Computed values

cubic F$_6$SiTl$_2$ [Fm-3m] by HSE → formation energy -2.8 eV/atom
BiEuO$_6$Sr$_2$ [R-3] by r²SCAN+rVV10 → formation energy -2.5 eV/atom
AlGe$_2$Zr$_2$ [Pmmn] by r²SCAN → formation energy -0.7 eV/atom
CoV [P4/mmm] by GGA-PBE → formation energy -0.1 eV/atom
PSe$_3$V [Cmc2$_1$] by r²SCAN → formation energy -0.6 eV/atom
ZnHfN2 [R-3m] by r²SCAN → formation energy -1.0 eV/atom
Cl$_6$NiPt [R-3] by GGA-PBE → formation energy -0.5 eV/atom
YRh3B2 [P6/mmm] by r²SCAN → formation energy -0.8 eV/atom
In$_2$Ni$_7$O$_{26}$Si$_8$ [P1] by HSE → formation energy -2.3 eV/atom
CaFe2PtO6 [C2/c] by HSE → formation energy -1.7 eV/atom
Ca$_4$Cu$_5$O$_{10}$ [C2/m] by r²SCAN → formation energy -1.8 eV/atom
AlCr$_2$O$_{12}$Ta$_3$ [I4$_1$md] by r²SCAN+U → formation energy -3.0 eV/atom
FeLaZn$_4$ [P6$_3$/mmc] by r²SCAN → formation energy -0.2 eV/atom
As$_3$OPS$_5$ [Cm] by r²SCAN+D4 → formation energy -0.4 eV/atom
CsGdO$_5$Rb$_6$ [R3] by GGA-PBE → formation energy -1.4 eV/atom
HIrZr [Cmcm] by r²SCAN → formation energy -0.7 eV/atom
CeBeB5 [I4/mmm] by r²SCAN → formation energy -0.4 eV/atom
SrBe3O4 [P-62c] by r²SCANh → formation energy -3.0 eV/atom
MnNa$_4$Ni$_3$O$_8$ [R-3m] by PBE+U → formation energy -1.5 eV/atom
Li$_2$O$_5$Ti$_2$ [P2/m] by DFT-LDA → formation energy -3.1 eV/atom
O$_7$V$_4$ [P2$_1$/c] by r²SCAN+U → formation energy -2.4 eV/atom; vs measured: O7V4 (P-1): formation enthalpy -635 kcal/mol (298 K)
AsMn$_2$NTh [Cmcm] by r²SCAN+rVV10 → formation energy -1.1 eV/atom
Lu$_2$MnO$_6$Zn [P2$_1$/c] by r²SCAN → formation energy -2.9 eV/atom
BiHgK [P6$_3$/mmc] by HSE → formation energy -0.4 eV/atom
1T-NiTe$_2$ by GGA-PBE → formation energy -0.2 eV/atom; vs measured: formation enthalpy -0.304 eV/atom (298 K)
Ac$_2$S$_4$Sr [Cmcm] by r²SCAN → formation energy -2.4 eV/atom
MgO$_6$RuSr$_2$ [I4/m] by GGA-PBE → formation energy -2.1 eV/atom
CrMoO$_3$ [R-3] by r²SCAN+U → formation energy -2.1 eV/atom
K$_6$Mo$_4$O$_{21}$U$_2$ [P-1] by r²SCAN+rVV10 → formation energy -2.5 eV/atom
KNa2FeF6 [C2/m] by r²SCAN+U → formation energy -2.8 eV/atom
NaMnSbO3 [P-1] by r²SCAN+U → formation energy -1.8 eV/atom
BaAl2Te4 [Cccm] by GGA-PBE → formation energy -0.9 eV/atom